Simulation summary

[r²SCAN] PtNi12Ge3 [P4/mmm, tetragonal]: mean atomic volume = 11 Å³/atom
[r²SCAN] PtIr2Rh [Pmm2, orthorhombic]: average Bader charge of Rh = 0.14 e, average Bader charge of Ir = 0.02 e, average Bader charge of Pt = -0.19 e
[r²SCAN] Zn8Mg3Ca3 [Immm, orthorhombic]: bare plasma frequency ωpl = 4.53 eV, rms band velocity at the Fermi level = 6.16 ×10⁵ m/s, interconnect figure of merit ρλ = 15.7 ×10⁻¹⁶ Ω m², ħω_p,min = 3.95 eV, largest intraband plasma frequency = 5.14 eV, product of resistivity and electron mean free path along the most favourable axis = 12.6 ×10⁻¹⁶ Ω m²
[r²SCAN] Fe8ZrYB2 [P6/mmm, hexagonal]: bare plasma frequency ωpl = 3.47 eV, rms band velocity at the Fermi level = 3.34 ×10⁵ m/s, interconnect figure of merit ρλ = 15.6 ×10⁻¹⁶ Ω m², ħω_p,min = 3.06 eV, largest intraband plasma frequency = 4.17 eV, product of resistivity and electron mean free path along the most favourable axis = 13.7 ×10⁻¹⁶ Ω m²
[r²SCAN] Rh3HoB2 [P6/mmm, hexagonal]: rhodium electric field gradient (Vzz) = 6.79 ×10²¹ V/m², ηQ(Rh) = 0.76, boron electric field gradient (Vzz) = -0.43 ×10²¹ V/m², ηQ(B) = 0.00, B NQCC (absolute value) = 0.424 MHz, highest nuclear quadrupole resonance frequency of boron = 0.212 MHz
[r2SCAN+rVV10] VNiK2S4 [Fddd, orthorhombic]: mean Bader atomic volume of potassium = 21.3 Å3, mean Bader atomic volume of nickel = 12.8 Å3, mean Bader atomic volume of vanadium = 9.7 Å3, mean Bader atomic volume of sulfur = 31.1 Å3
[r²SCAN] AuNiSe2 [R-3m, rhombohedral]: theoretical bandgap = 0.0 eV
[r²SCAN] Zn2CuNi6 [C2/m, monoclinic]: density of states at the Fermi level = 0.71 per eV per atom
[r2SCAN+rVV10] LiKRbI3 [C2/m, monoclinic]: K NQCC (absolute value) = 0.344 MHz, highest nuclear quadrupole resonance frequency of potassium = 0.197 MHz, lithium electric field gradient (Vzz) = 0.20 ×10²¹ V/m², ηQ(Li) = 0.04, Li NQCC (absolute value) = 0.196 MHz, highest nuclear quadrupole resonance frequency of lithium = 0.098 MHz
[r2SCAN+U shifted to the HSE06 gap] CoBiBaO4 [P-1, triclinic]: long-wavelength refractive index = 1.98, high-frequency dielectric constant = 3.94, refractive index at 589 nm = 2.05, birefringence in the long-wavelength limit = 0.136, 589 nm birefringence = 0.165, Abbe number (νd) = 20
[r²SCAN] VZnEu2O2S2 [P3m1, trigonal]: 5d orbital population per Eu atom (occupied states) = 1.1, occupied Eu 5d band center relative to the Fermi level = -4.95 eV, 4f orbital population per Eu atom (occupied states) = 6.8, occupied Eu 4f band center relative to the Fermi level = -0.41 eV, 3d orbital population per Zn atom (occupied states) = 9.9, occupied Zn 3d band center relative to the Fermi level = -8.67 eV
[HSE06] BiLiK2 [Cmcm, orthorhombic]: theoretical smallest direct gap = 1.02 eV, bandgap calculated with spin–orbit coupling (SOC) = 0.55 eV, theoretical minimum direct band gap with spin-orbit coupling = 0.57 eV
[r²SCAN] ordered Ba0.5Ca0.5Au2Sn [R-3m, rhombohedral]: E_f = -0.6 eV atom⁻¹
[r²SCAN] Ni2Zr3Si4 [C2/m, monoclinic]: mean Bader atomic volume of zirconium = 13.9 Å3, mean Bader atomic volume of nickel = 14.3 Å3, mean Bader atomic volume of silicon = 16.9 Å3
[r2SCAN+rVV10] C18H16Cl2 [P-1, triclinic]: ΔE_hull = 159 meV atom⁻¹, cohesion energy = 5.00 eV atom⁻¹, mass per unit volume = 1.45 g/cm³
[r²SCAN] GaCuLa2S5 [Cmc2_1, orthorhombic]: electron effective mass m* = 0.76 m0